Calculated properties

According to ωB97M-V//ωB97X-D3(BJ), the CO⁺ + Mo(CO)3(PH3) + 2e⁻ fragmentation channel of gas-phase Mo(CO)4(PH3) under electron impact (remark: not checked against measurements) has a thermochemical threshold Eth(0 K) of 15.74 eV.

According to B2GP-PLYP-D3(BJ)//ωB97X-D3(BJ), the gas-phase ion-pair formation e⁻ + Ir(allyl)(CO) → Ir(CO)⁻ + allyl⁺ + e⁻ (remark: not checked against measurements) has a thermochemical threshold Eth(0 K) of 9.63 eV.

At the PBE0-D3(BJ)//ωB97X-D3(BJ) level, the gas-phase dissociative electron attachment e⁻ + SnCl2Br → SnClBr + Cl⁻ (remark: not checked against measurements) shows a thermochemical threshold Eth(0 K) of -1.56 eV.

At the B2GP-PLYP-D3(BJ)//ωB97X-D3(BJ) level, the gas-phase dissociative ionization e⁻ + AlMe(OEt) → Al(OEt)⁺ + CH3 + 2 e⁻ (remark: not checked against measurements) shows a thermochemical threshold Eth(0 K) of 9.87 eV.

At the CCSD(T)//ωB97X-D3(BJ) level, the I-loss channel forming SeH⁻ in DEA to gaseous SeHI (remark: not checked against measurements) shows a thermochemical threshold Eth(0 K) of -0.47 eV.

According to r²SCAN-D4//ωB97X-D3(BJ), the H-loss channel forming Ru(PF3)3⁻ in DEA to gaseous RuH(PF3)3 (remark: not checked against measurements) has a thermochemical threshold Eth(0 K) of 0.23 eV.

According to r²SCAN-D4//ωB97X-D3(BJ), the pyridine-loss channel leading to TaCl5⁻ in gas-phase DEA to TaCl5·py (py: pyridine) (remark: not checked against measurements) has a thermochemical threshold Eth(0 K) of -1.11 eV.

At the B2GP-PLYP-D3(BJ)//ωB97X-D3(BJ) level, the NiO⁺ + H + 2e⁻ channel in electron ionization of gaseous Ni(O)H (remark: not checked against measurements; a ground state's spin is unsure) shows a thermochemical threshold Eth(0 K) of 10.76 eV.

According to r²SCAN-D4//ωB97X-D3(BJ), the reaction WO2(OH)2(g) + e⁻ → WO2(OH)⁺(g) + OH(g) + 2e⁻ (remark: not checked against measurements) has a thermochemical threshold Eth(0 K) of 14.19 eV.

According to r²SCAN-D4//ωB97X-D3(BJ), the gas-phase dissociative electron attachment e⁻ + HfCpCl2 → HfCl2⁻ + Cp (remark: not checked against measurements) has a thermochemical threshold Eth(0 K) of 3.45 eV.

At the ωB97M-V//ωB97X-D3(BJ) level, the gas-phase ion-pair dissociation e⁻ + RhCl2(OH) → RhCl(OH)⁺ + Cl⁻ + e⁻ (remark: not checked against measurements; a ground state's spin is unsure) shows a thermochemical threshold Eth(0 K) of 8.45 eV.

According to ωB97M-V//ωB97X-D3(BJ), the SiH3⁻ + Co DEA channel of gaseous Co(SiH3) (remark: not checked against measurements) has a thermochemical threshold Eth(0 K) of 1.23 eV.